DFT results

Formula & Space group & Method & Bulk modulus [GPa] \\
\hline
KTiF2Cl2 & P4/mmm & MACE-MPA-0 (machine-learned potential) & 46 \\
Ga5AlN4P2 & R3 & PET-OMAD-S (machine-learned potential) & 126 \\
TaW5Cr & Fmm2 & DFT (PBEsol) & 295 \\
Ti2W2Co2NiPt & Cmmm & SevenNet-0 (machine-learned potential) & 238 \\
LaCu4Sn2 & I4/mcm & hybrid DFT (HSE06) & 91 \\
Cd3HgS3Se & P4/mmm & PET-MAD-S 1.6 (machine-learned potential) & 74 \\
Ni3AgSn2Sb & Cm & DFT (PBEsol) & 116 \\
BaFeSeO6 & P312 & DFT (PBEsol) & 110 \\